Relaxed structures from a DFT study of Cu on Si's site at the C core of the Frank partial of vacancy type in SiC (P63mc)

They can include metastable forms and reference structures, such as a clean host or a free molecule. Learned potentials proposed many of the starting structures, and made any amorphous part.

The defect in the dipole's cell (C360CuSi359, charge -1, net moment 2 μB), relaxed in r2SCAN:
720
Lattice="15.9459 -19.0004 0.0069 16.0182 19.0004 0.1043 0 0 12.3107" pbc="T T T"
Si 19.472 -8.435 0.048
C 14.195 -6.485 0.048
C 21.252 -9 0.051
C 19.481 -6.548 0.07
Si 15.979 -5.923 0.066
Si 21.235 -5.868 0.073
C 16.03 -4.055 0.102
C 21.255 -4.001 0.093
C 10.709 -3.685 0.065
Si 17.793 -3.435 0.108
Si 12.566 -3.299 0.089
C 17.883 -1.564 0.149
C 12.852 -1.531 0.146
C 8.995 2.823 0.121
Si 21.25 3.992 0.147
C 10.69 5.586 0.12
Si 7.119 5.737 0.069
C 16.012 5.928 0.125
C 21.278 5.853 0.106
Si 12.456 6.362 0.121
Si 17.771 6.57 0.116
C 7.126 7.648 0.066
C 12.468 8.245 0.098
C 17.768 8.463 0.091
Si 10.659 8.672 0.089
Si 15.99 9.074 0.092
C 10.662 10.557 0.066
Si 16.135 -0.939 0.157
Si 21.362 -0.915 0.15
C 16.133 0.929 0.194
Si 14.391 1.543 0.209
Si 19.542 1.55 0.223
C 14.299 3.406 0.166
C 19.496 3.422 0.157
Si 10.736 3.713 0.16
Si 16.033 4.052 0.155
C 11.05 0.906 0.319
C 21.281 0.916 0.304
Cu 11.003 -1.043 0.367
Si 9.257 0.944 0.418
Si 6.34 0.235 1.227
C 4.476 -0.359 1.344
C 25.258 0.461 1.344
C 7.977 -3.32 1.394
C 2.618 -2.903 1.444
Si 4.449 -2.307 1.418
Si 0.784 0.323 1.424
C 16.778 -16.753 1.468
C 18.615 -14.201 1.52
C 13.232 -14.035 1.499
Si 15.03 -13.486 1.512
Si 20.406 -13.521 1.548
C 15.04 -11.568 1.541
C 9.731 -11.094 1.517
Si 13.285 -10.816 1.535
C 7.944 -8.381 1.5
Si 11.512 -8.136 1.536
C 6.159 -5.674 1.476
Si 7.966 -5.213 1.458
Si 24.231 -1.105 1.538
C 30.887 -0.307 1.536
Si 27.184 0.532 1.477
C 6.342 2.283 1.48
Si 2.662 2.876 1.469
C 20.399 -11.59 1.574
Si 18.606 -10.996 1.561
C 18.597 -9.097 1.58
C 13.264 -8.926 1.553
C 23.924 -8.753 1.601
Si 16.828 -8.454 1.575
Si 22.118 -8.31 1.595
C 16.843 -6.566 1.601
C 22.118 -6.441 1.609
C 11.516 -6.256 1.554
Si 18.608 -5.936 1.612
Si 13.336 -5.82 1.589
Si 23.865 -5.715 1.6
C 18.648 -4.064 1.641
C 13.396 -3.98 1.636
C 23.845 -3.894 1.597
Si 15.178 -3.407 1.647
Si 20.397 -3.405 1.641
Si 25.497 -2.98 1.591
Si 9.793 -2.947 1.605
C 29.106 -2.936 1.565
C 27.364 2.523 1.561
Si 29.186 3.028 1.574
Si 8.047 3.285 1.627
Si 23.879 3.803 1.576
C 8.031 5.206 1.618
C 23.934 5.65 1.588
Si 25.754 6.009 1.6
Si 9.778 6.083 1.647
Si 20.416 6.51 1.643
C 9.797 7.972 1.629
Si 7.982 8.366 1.606
C 15.123 8.419 1.635
C 20.418 8.392 1.622
Si 23.995 8.731 1.608
Si 13.328 8.934 1.632
Si 18.655 9.077 1.625
C 13.318 10.836 1.608
C 18.639 10.975 1.606
Si 11.509 11.292 1.602
Si 22.201 11.42 1.602
Si 16.856 11.631 1.604
C 11.494 13.209 1.588
C 16.836 13.554 1.583
Si 13.214 14.084 1.58
Si 18.634 14.173 1.576
Si 14.967 16.754 1.553
C 15.3 -1.549 1.71
C 20.497 -1.545 1.683
Si 13.553 -0.918 1.698
Si 18.736 -0.938 1.693
Si 16.961 1.559 1.732
C 11.684 3.309 1.715
C 16.9 3.438 1.697
C 22.095 3.361 1.69
Si 13.411 3.978 1.7
Si 18.643 4.055 1.691
C 13.373 5.834 1.665
C 18.643 5.932 1.659
Si 15.125 6.531 1.659
C 13.581 0.927 1.763
C 18.702 0.928 1.752
Si 11.831 1.48 1.817
Si 22.169 1.515 1.881
C 9.784 -1.163 1.958
C 8.699 -0.067 2.107
C 7.228 -0.539 2.643
Si 24.478 1.277 2.83
Si 7.177 -2.5 2.897
Si 3.559 0.303 2.918
C 14.038 -16.691 3.003
Si 15.871 -16.097 3.013
C 15.911 -14.172 3.046
Si 12.381 -13.293 3.043
Si 8.847 -7.838 3.039
C 8.829 -5.941 3.016
Si 5.309 -4.944 3.006
C 5.337 -3.004 2.968
C 1.71 -0.326 2.954
C 28.056 -0.27 3.038
C 3.581 2.236 3
Si 5.403 2.906 3.027
Si 17.712 -13.556 3.062
C 17.715 -11.637 3.093
C 12.383 -11.38 3.069
Si 15.941 -10.967 3.086
Si 21.264 -10.889 3.121
Si 10.637 -10.561 3.059
C 15.934 -9.072 3.107
C 21.252 -9 3.129
C 10.599 -8.671 3.069
Si 14.176 -8.36 3.099
Si 19.472 -8.436 3.125
Si 24.797 -8.047 3.14
C 14.195 -6.485 3.125
C 19.481 -6.548 3.148
C 24.799 -6.174 3.137
Si 15.98 -5.925 3.143
Si 10.658 -5.549 3.087
Si 26.52 -5.273 3.134
C 10.703 -3.686 3.135
Si 22.992 -3.319 3.135
C 26.493 -3.342 3.127
Si 28.155 -2.336 3.099
C 23.16 -1.422 3.109
Si 29.957 0.356 3.072
C 24.699 3.095 3.094
Si 26.544 3.328 3.11
C 5.381 4.87 3.08
C 26.601 5.251 3.134
Si 7.119 5.738 3.143
Si 23.075 6.334 3.138
C 7.126 7.648 3.142
C 23.077 8.208 3.145
C 10.662 10.557 3.143
C 21.302 10.849 3.144
C 15.972 10.979 3.147
Si 14.172 11.548 3.143
Si 19.537 11.588 3.141
C 14.144 13.491 3.122
C 19.523 13.507 3.119
Si 15.925 14.186 3.118
C 15.897 16.116 3.095
Si 17.722 16.749 3.084
Si 21.235 -5.868 3.151
C 16.032 -4.058 3.18
C 21.255 -4.001 3.171
Si 17.794 -3.436 3.186
Si 12.542 -3.323 3.17
C 17.886 -1.564 3.231
Si 16.142 -0.934 3.24
Si 21.363 -0.915 3.228
C 8.988 2.875 3.207
C 14.3 3.409 3.245
C 19.497 3.422 3.235
Si 10.738 3.737 3.237
Si 21.251 3.992 3.224
Si 16.035 4.054 3.232
C 10.69 5.599 3.197
C 16.013 5.929 3.202
C 21.278 5.853 3.184
Si 12.458 6.368 3.198
Si 17.771 6.57 3.194
C 12.468 8.248 3.176
C 17.768 8.463 3.169
Si 10.659 8.673 3.165
Si 21.321 8.96 3.156
Si 15.991 9.075 3.169
C 12.683 -1.5 3.255
Si 10.961 -0.865 3.329
C 16.135 0.932 3.275
Si 14.395 1.547 3.287
Si 19.543 1.551 3.3
C 11.034 0.924 3.389
C 21.281 0.916 3.382
Si 9.216 1.041 3.495
Si 6.337 0.231 4.305
C 4.478 -0.358 4.428
C 25.259 0.461 4.422
C 16.778 -16.753 4.546
Si 7.97 -5.212 4.537
C 7.995 -3.308 4.482
C 2.62 -2.902 4.522
Si 4.451 -2.306 4.495
Si 0.784 0.323 4.502
Si 2.662 2.877 4.547
C 18.615 -14.201 4.597
C 13.232 -14.035 4.577
Si 15.03 -13.486 4.589
Si 20.406 -13.52 4.626
C 15.04 -11.568 4.619
C 9.731 -11.093 4.594
Si 18.607 -10.997 4.639
Si 13.284 -10.816 4.612
C 13.263 -8.926 4.63
C 7.944 -8.381 4.577
Si 11.512 -8.135 4.613
C 11.516 -6.254 4.629
C 6.163 -5.67 4.553
C 29.106 -2.935 4.643
Si 24.233 -1.105 4.615
C 30.887 -0.306 4.614
Si 27.184 0.533 4.555
C 6.343 2.287 4.56
C 27.365 2.523 4.639
Si 14.967 16.754 4.631
C 20.4 -11.59 4.652
C 18.597 -9.097 4.657
C 23.924 -8.752 4.678
Si 16.828 -8.455 4.653
Si 22.117 -8.309 4.673
C 16.844 -6.567 4.679
C 22.118 -6.441 4.686
Si 18.609 -5.937 4.69
Si 13.337 -5.821 4.664
Si 23.865 -5.715 4.677
C 18.649 -4.065 4.718
C 13.396 -3.975 4.71
C 23.845 -3.894 4.674
Si 15.181 -3.414 4.722
Si 20.398 -3.406 4.718
Si 9.816 -2.993 4.683
Si 25.498 -2.98 4.668
Si 29.186 3.029 4.651
Si 8.037 3.309 4.716
Si 23.879 3.804 4.654
C 8.026 5.219 4.7
C 23.934 5.65 4.665
C 13.374 5.84 4.743
C 18.644 5.933 4.736
Si 25.755 6.009 4.678
Si 9.778 6.091 4.727
Si 15.126 6.534 4.737
Si 20.416 6.511 4.721
C 9.796 7.977 4.708
Si 7.981 8.368 4.684
C 15.123 8.421 4.713
C 20.418 8.393 4.699
Si 23.995 8.731 4.685
Si 13.328 8.936 4.71
Si 18.655 9.078 4.703
C 13.318 10.838 4.686
C 18.64 10.977 4.684
Si 11.509 11.293 4.68
Si 22.202 11.422 4.679
Si 16.856 11.632 4.681
C 11.494 13.209 4.666
C 16.837 13.555 4.66
Si 13.214 14.084 4.658
Si 18.635 14.174 4.653
C 15.28 -1.55 4.773
C 20.499 -1.545 4.761
Si 13.546 -0.914 4.791
Si 18.739 -0.937 4.771
C 13.572 0.929 4.836
C 18.704 0.929 4.83
Si 16.964 1.562 4.81
C 11.684 3.323 4.791
C 16.902 3.44 4.775
C 22.095 3.362 4.767
Si 13.414 3.987 4.777
Si 18.645 4.056 4.769
C 9.949 -1.171 4.925
Si 11.83 1.507 4.894
Si 22.171 1.516 4.958
C 8.763 -0.065 5.14
C 7.275 -0.551 5.696
Si 24.479 1.277 5.907
C 5.341 -3.001 6.045
Si 7.179 -2.503 5.978
C 1.711 -0.325 6.032
Si 3.56 0.304 5.997
C 14.038 -16.691 6.081
Si 15.871 -16.097 6.09
C 15.911 -14.172 6.124
Si 17.712 -13.556 6.14
Si 12.381 -13.293 6.12
C 12.383 -11.38 6.146
Si 10.637 -10.561 6.136
C 10.6 -8.671 6.146
Si 8.846 -7.84 6.116
C 8.831 -5.942 6.095
Si 5.312 -4.943 6.085
C 28.056 -0.269 6.116
Si 29.957 0.356 6.149
C 3.582 2.237 6.078
Si 5.403 2.907 6.107
C 17.716 -11.637 6.17
Si 15.941 -10.967 6.163
Si 21.263 -10.887 6.2
C 15.934 -9.072 6.184
C 21.251 -8.999 6.207
Si 14.176 -8.36 6.176
Si 19.472 -8.436 6.203
Si 24.797 -8.046 6.218
C 14.194 -6.484 6.202
C 19.481 -6.548 6.225
C 24.799 -6.174 6.215
Si 15.98 -5.926 6.22
Si 21.236 -5.868 6.228
Si 10.66 -5.559 6.171
Si 26.519 -5.273 6.212
C 21.256 -4.002 6.248
C 10.708 -3.699 6.222
Si 22.993 -3.319 6.212
C 26.492 -3.342 6.205
Si 28.155 -2.336 6.177
C 23.162 -1.422 6.186
C 24.699 3.095 6.171
Si 26.544 3.328 6.188
C 5.38 4.871 6.159
C 26.601 5.251 6.212
Si 7.116 5.745 6.226
Si 23.076 6.334 6.216
C 7.125 7.652 6.222
C 23.077 8.209 6.222
C 17.769 8.464 6.247
Si 10.659 8.675 6.244
Si 21.322 8.96 6.233
Si 15.991 9.076 6.247
C 10.662 10.558 6.221
C 21.303 10.85 6.221
C 15.973 10.98 6.225
Si 14.172 11.549 6.22
Si 19.537 11.589 6.219
C 14.144 13.491 6.2
C 19.525 13.508 6.197
Si 15.925 14.187 6.195
C 15.898 16.116 6.173
Si 17.723 16.75 6.162
C 16.032 -4.057 6.256
Si 17.795 -3.437 6.263
Si 12.548 -3.329 6.255
C 17.879 -1.564 6.303
C 12.697 -1.505 6.34
Si 16.134 -0.935 6.312
Si 21.367 -0.914 6.304
C 16.133 0.932 6.348
C 8.99 2.867 6.28
C 14.3 3.41 6.321
C 19.498 3.423 6.312
Si 10.738 3.742 6.316
Si 21.252 3.993 6.302
Si 16.036 4.056 6.31
C 10.689 5.603 6.276
C 16.013 5.93 6.28
C 21.278 5.854 6.262
Si 12.458 6.37 6.277
Si 17.772 6.571 6.271
C 12.468 8.25 6.254
Si 10.988 -0.863 6.412
Si 14.394 1.549 6.364
Si 19.546 1.552 6.377
C 11.049 0.926 6.463
C 21.284 0.916 6.459
Si 9.228 1.026 6.565
Si 6.356 0.23 7.381
C 4.488 -0.357 7.502
C 25.258 0.462 7.499
C 16.779 -16.753 7.624
C 6.163 -5.67 7.631
Si 7.97 -5.215 7.617
C 7.997 -3.311 7.562
C 2.622 -2.901 7.599
Si 4.454 -2.305 7.574
Si 0.784 0.324 7.58
Si 27.184 0.533 7.632
C 6.347 2.285 7.637
Si 2.662 2.877 7.625
C 18.615 -14.201 7.675
C 13.232 -14.035 7.654
Si 15.03 -13.486 7.667
Si 20.406 -13.52 7.705
C 15.04 -11.568 7.697
C 20.4 -11.59 7.73
C 9.731 -11.094 7.672
Si 18.607 -10.997 7.717
Si 13.285 -10.817 7.69
C 18.597 -9.097 7.735
C 13.264 -8.927 7.707
Si 16.828 -8.455 7.73
C 7.944 -8.382 7.655
Si 11.512 -8.138 7.693
C 11.518 -6.258 7.711
Si 13.338 -5.824 7.744
Si 25.498 -2.98 7.747
C 29.106 -2.935 7.721
Si 24.232 -1.105 7.693
C 30.887 -0.306 7.691
C 27.364 2.523 7.716
Si 29.186 3.029 7.729
Si 23.879 3.803 7.732
C 23.934 5.65 7.743
C 11.494 13.21 7.744
C 16.838 13.555 7.738
Si 13.214 14.085 7.736
Si 18.636 14.175 7.731
Si 14.967 16.754 7.709
C 23.924 -8.752 7.757
Si 22.117 -8.309 7.751
C 16.845 -6.568 7.756
C 22.118 -6.441 7.765
Si 18.61 -5.937 7.767
Si 23.865 -5.715 7.755
C 18.65 -4.065 7.794
C 13.398 -3.978 7.789
C 23.845 -3.894 7.752
Si 15.183 -3.415 7.802
Si 20.399 -3.406 7.795
Si 9.818 -2.999 7.769
C 15.285 -1.551 7.849
C 20.502 -1.545 7.834
Si 18.742 -0.937 7.843
Si 8.041 3.306 7.793
C 22.095 3.361 7.845
Si 18.645 4.056 7.846
C 8.028 5.217 7.777
C 13.374 5.84 7.82
C 18.644 5.933 7.814
Si 25.755 6.009 7.755
Si 9.778 6.089 7.808
Si 15.126 6.534 7.815
Si 20.416 6.511 7.798
C 9.796 7.976 7.787
Si 7.981 8.368 7.764
C 15.123 8.421 7.791
C 20.418 8.393 7.776
Si 23.995 8.73 7.763
Si 13.328 8.936 7.788
Si 18.655 9.078 7.781
C 13.318 10.838 7.764
C 18.64 10.977 7.761
Si 11.509 11.293 7.758
Si 22.202 11.421 7.757
Si 16.856 11.632 7.759
Si 13.553 -0.914 7.88
C 13.577 0.929 7.913
C 18.705 0.929 7.904
Si 16.965 1.563 7.885
C 11.686 3.323 7.867
C 16.902 3.44 7.851
Si 13.415 3.987 7.855
C 9.951 -1.17 7.97
Si 11.838 1.508 7.975
Si 22.17 1.516 8.037
C 8.767 -0.068 8.21
C 7.281 -0.56 8.77
Si 24.478 1.277 8.985
C 5.34 -3.002 9.123
Si 7.18 -2.51 9.06
C 1.712 -0.325 9.108
Si 3.564 0.305 9.073
C 14.038 -16.691 9.159
Si 15.871 -16.097 9.168
C 15.911 -14.172 9.201
Si 17.712 -13.556 9.217
Si 12.381 -13.293 9.198
C 17.716 -11.637 9.248
C 12.383 -11.38 9.224
Si 15.941 -10.967 9.241
Si 10.637 -10.562 9.214
C 10.599 -8.673 9.225
Si 8.847 -7.841 9.194
C 8.831 -5.945 9.174
Si 5.31 -4.945 9.163
C 28.056 -0.269 9.194
Si 29.956 0.356 9.227
C 3.583 2.237 9.155
Si 5.405 2.905 9.185
C 24.699 3.095 9.249
C 5.381 4.869 9.237
Si 17.723 16.75 9.239
Si 21.264 -10.888 9.278
C 15.935 -9.073 9.262
C 21.251 -8.999 9.284
Si 14.177 -8.362 9.253
Si 19.472 -8.435 9.281
Si 24.797 -8.046 9.296
C 14.197 -6.489 9.278
C 19.481 -6.548 9.303
C 24.799 -6.174 9.293
Si 15.981 -5.927 9.298
Si 21.235 -5.868 9.306
Si 10.66 -5.559 9.253
Si 26.52 -5.273 9.29
C 16.036 -4.06 9.332
C 21.255 -4.001 9.326
C 10.706 -3.697 9.304
Si 17.797 -3.436 9.339
Si 12.549 -3.328 9.337
Si 22.992 -3.319 9.29
C 26.492 -3.342 9.283
Si 28.155 -2.336 9.255
C 23.16 -1.422 9.264
Si 26.543 3.328 9.266
C 26.601 5.251 9.29
Si 7.119 5.739 9.305
C 21.278 5.853 9.339
Si 23.075 6.334 9.294
Si 17.771 6.571 9.349
C 7.126 7.649 9.3
C 12.468 8.248 9.332
C 23.077 8.208 9.3
C 17.769 8.463 9.324
Si 10.659 8.673 9.323
Si 21.321 8.959 9.311
Si 15.991 9.075 9.325
C 10.662 10.557 9.299
C 21.302 10.848 9.298
C 15.973 10.98 9.302
Si 14.172 11.548 9.298
Si 19.537 11.588 9.296
C 14.144 13.491 9.278
C 19.524 13.507 9.274
Si 15.925 14.187 9.273
C 15.897 16.116 9.25
C 17.895 -1.564 9.373
C 12.695 -1.505 9.416
Si 16.155 -0.934 9.382
Si 21.363 -0.915 9.382
C 16.138 0.933 9.421
Si 14.397 1.55 9.442
C 8.992 2.866 9.355
C 14.301 3.411 9.396
C 19.497 3.422 9.39
Si 10.742 3.732 9.399
Si 21.251 3.992 9.38
Si 16.035 4.055 9.387
C 10.692 5.596 9.355
C 16.013 5.929 9.358
Si 12.458 6.367 9.356
Si 10.981 -0.859 9.492
C 11.052 0.926 9.536
C 21.281 0.916 9.537
Si 19.543 1.551 9.455
Si 9.234 1.027 9.64
Si 6.358 0.229 10.46
C 7.982 -3.329 10.641
C 4.486 -0.358 10.579
C 25.258 0.461 10.577
C 16.778 -16.753 10.701
C 13.232 -14.035 10.732
Si 15.03 -13.486 10.745
C 9.731 -11.094 10.75
C 7.944 -8.382 10.733
C 6.158 -5.677 10.709
Si 7.965 -5.223 10.696
C 2.62 -2.902 10.675
Si 4.451 -2.306 10.651
Si 0.784 0.323 10.656
Si 27.184 0.533 10.71
C 6.346 2.281 10.714
Si 2.662 2.877 10.702
C 18.615 -14.201 10.753
Si 20.406 -13.52 10.782
C 15.04 -11.568 10.774
C 20.399 -11.59 10.807
Si 18.606 -10.996 10.794
Si 13.285 -10.817 10.768
C 18.597 -9.097 10.813
C 13.265 -8.927 10.786
C 23.924 -8.753 10.834
Si 16.828 -8.454 10.809
Si 22.118 -8.31 10.828
Si 11.512 -8.138 10.771
C 16.844 -6.566 10.835
C 22.118 -6.441 10.842
C 11.518 -6.259 10.789
Si 18.608 -5.936 10.845
Si 13.339 -5.825 10.819
Si 23.864 -5.715 10.833
C 23.845 -3.894 10.83
Si 25.497 -2.98 10.824
C 29.106 -2.935 10.798
Si 24.231 -1.105 10.771
C 30.887 -0.306 10.768
C 27.364 2.523 10.794
Si 29.186 3.028 10.807
Si 23.879 3.803 10.81
C 23.934 5.65 10.821
Si 25.754 6.008 10.833
Si 7.982 8.366 10.841
Si 23.994 8.73 10.841
C 13.318 10.836 10.842
C 18.64 10.976 10.839
Si 11.509 11.292 10.835
Si 22.2 11.418 10.835
Si 16.856 11.632 10.837
C 11.494 13.209 10.822
C 16.837 13.554 10.815
Si 13.214 14.084 10.813
Si 18.635 14.174 10.809
Si 14.967 16.754 10.786
C 18.648 -4.064 10.873
C 13.403 -3.988 10.857
Si 15.184 -3.409 10.875
Si 20.397 -3.405 10.874
Si 9.804 -2.995 10.852
C 15.32 -1.55 10.902
C 20.498 -1.545 10.915
C 9.83 -1.168 10.941
Si 13.584 -0.918 10.949
Si 18.737 -0.938 10.924
Si 8.047 3.291 10.877
C 11.687 3.297 10.947
C 16.9 3.438 10.93
C 22.095 3.361 10.923
Si 13.41 3.975 10.934
Si 18.643 4.055 10.925
C 8.03 5.209 10.855
C 13.373 5.832 10.898
C 18.643 5.932 10.892
Si 9.779 6.084 10.886
Si 15.124 6.53 10.893
Si 20.416 6.51 10.876
C 9.797 7.973 10.864
C 15.123 8.419 10.868
C 20.418 8.392 10.854
Si 13.328 8.934 10.866
Si 18.655 9.077 10.858
C 13.588 0.927 10.984
C 18.703 0.927 10.984
Si 16.962 1.559 10.965
Si 11.834 1.462 11.071
Si 22.169 1.515 11.115
C 8.752 -0.118 11.278
C 7.263 -0.577 11.854
Si 7.167 -2.521 12.135
Si 3.559 0.304 12.149
Si 24.478 1.277 12.063
C 14.038 -16.691 12.236
Si 15.871 -16.097 12.246
Si 5.307 -4.948 12.241
C 5.33 -3.007 12.2
C 1.709 -0.325 12.185
C 3.582 2.236 12.232
C 15.911 -14.172 12.279
Si 17.712 -13.556 12.295
Si 12.381 -13.293 12.276
C 17.715 -11.637 12.326
C 12.383 -11.381 12.302
Si 15.941 -10.967 12.319
Si 10.637 -10.562 12.292
C 15.934 -9.072 12.34
C 10.6 -8.673 12.302
Si 14.177 -8.36 12.332
Si 8.848 -7.84 12.272
C 8.832 -5.944 12.251
Si 10.662 -5.55 12.327
Si 28.155 -2.336 12.332
C 23.16 -1.422 12.342
C 28.056 -0.27 12.271
Si 29.957 0.356 12.304
Si 5.404 2.905 12.261
C 24.699 3.095 12.327
Si 26.543 3.328 12.343
C 5.381 4.87 12.313
C 15.897 16.116 12.328
Si 17.722 16.75 12.316
Si 21.264 -10.889 12.355
Si 24.798 -8.047 12.374
C 24.799 -6.175 12.371
Si 26.52 -5.273 12.367
Si 22.992 -3.319 12.368
C 26.492 -3.342 12.36
C 26.601 5.251 12.367
Si 23.075 6.334 12.372
C 23.077 8.208 12.378
Si 21.321 8.959 12.389
C 21.302 10.847 12.377
C 15.972 10.979 12.38
Si 14.172 11.548 12.376
Si 19.536 11.587 12.374
C 14.144 13.491 12.355
C 19.522 13.505 12.352
Si 15.925 14.186 12.35
